First-principles data

Mobile electrons in inverse perovskite Sc3InC was studied in r2SCAN + spin-orbit coupling (remark: The undoped crystal's own electrons and holes change the coefficient by 10 μV/K or more up to 10²⁰ per cm³ at 300 K, up to 10²⁰ at 600 K and up to 10²¹ at 900 K, and the second set's often at heavier doping and lower temperature too. Those values hang on the overlap, and on giving electrons and holes the same relaxation time. r2SCAN can close a real gap. HSE06 gives these bands no gap), where its thermoelectric power (TEP) at 300 K with doping of 1e+18 per cubic centimetre equals -38 uV/K, its thermoelectric power (TEP) at 300 K with doping of 1e+19 per cubic centimetre equals -39 uV/K, its thermoelectric power (TEP) at 300 K with doping of 1e+20 per cubic centimetre equals -48 uV/K and its thermoelectric power (TEP) at 300 K with doping of 1e+21 per cubic centimetre equals -41 uV/K.

Mobile electrons in Mg2ZnO3 (P-3m1) was studied in r2SCAN + spin-orbit coupling, where its thermoelectric power (TEP) at 300 K with doping of 1e+18 per cubic centimetre equals -355 uV/K, its thermoelectric power (TEP) at 300 K with doping of 1e+19 per cubic centimetre equals -170 uV/K and its thermoelectric power (TEP) at 300 K with doping of 1e+20 per cubic centimetre equals -48 uV/K.